Simulation summary

Within r²SCAN, Gd4Ru3Pd [Im-3m] is found to have a formation energy of -0.4 eV/atom.